Calculated properties

| crystal | symmetry | method | remark | In₅Ga₃Te₈–In₅Al₃Te₈ mixing energy (C2 endmembers as reference) [meV per atom] |
|---|---|---|---|---|
| In5Al2GaTe8 | C2 | PBEsol | doubtful: the cell and its end members may not have kept one structure | -30.09 |